Calculated properties

crystal; system; theory; remark; oxygen-17 quadrupolar coupling C_Q [MHz]
low-density amorphous InGaZnO4 (5.24 g/cm³); O atom (bonded to 2 In and 2 Zn at 1.99 to 2.16 Å), pristine structure from quench run 2; LAK on r²SCAN geometries; "such values missed their lab check; a learned potential made the glass"; -2.43